Crystal, Symmetry, Case, Functional, Remark, Substitution energy [eV]
Y8CuAs3Te4, R-3m, "Se substituting for Te (site 1 of 2), 1 in 8", PET-OMAD-S+D3(BJ) (machine-learned potential), -, -0.72
RhCr₃S₆, #148, "substitutional Zn on the Cr site (Zn_Cr) (site 2 of 2), 1 in 9", HSE06, -, 2.43
V₆PtIn, #200, "substitutional Pd on the Pt site (Pd_Pt), 1 in 4", r2SCAN+D3(BJ)+SOC, doubtful: it includes the strain energy of another functional's geometry, 1.54
Y2NiAl4Si2, C2/m, "Co substituting for Ni, 1 in 4", MACE-MPA-0 (machine-learned potential), -, -0.15
Mg3HgS4, Cmmm, "P substituting for S (next to 2 Hg and 4 Mg), 1 in 16", HSE06, doubtful: it includes the strain energy of another functional's geometry, 2.65
Ba2Ag4InSn3, C222, "Cd substituting for Sn (5-fold site), 1 in 9", r2SCAN+SOC, doubtful: it includes the strain energy of another functional's geometry, 0.44
InGa₃Al₂N₆, #157, "substitutional C on the N site (C_N) (next to 1 Al and 3 Ga), 1 in 18", PBEsol, -, 4.00
ilmenite-type LN, #148, "substitutional In on the Nb site (In_Nb), 1 in 8", r²SCAN, -, 9.33